formula; space group; case; functional; remark; result
Mg2SnGeP4; I-4; carriers: electrons; HSE06 hybrid DFT; -; "electron mass in HSE06, in the lightest direction 0.40 mₑ; electron mass in HSE06, in the heaviest direction 0.49 mₑ; density-of-states mass of the electrons in HSE06 0.57 mₑ; assured density-of-states mass of the electrons in HSE06 0.41 mₑ; complexity factor of the electrons in HSE06 1.6; assured complexity factor of the electrons in HSE06 1.1"
rhombohedral TlNdS2; R-3m; carriers: electrons; HSE06 hybrid DFT; without spin-orbit coupling; "electron mass in HSE06, in the lightest direction 0.59 mₑ; electron mass in HSE06, in the heaviest direction 4.43 mₑ; assured density-of-states mass of the electrons in HSE06 2.68 mₑ; complexity factor of the electrons in HSE06 5.8; assured complexity factor of the electrons in HSE06 5.8; least vertical distance from the electrons' band to the next, near its edge, in HSE06 0.29 eV"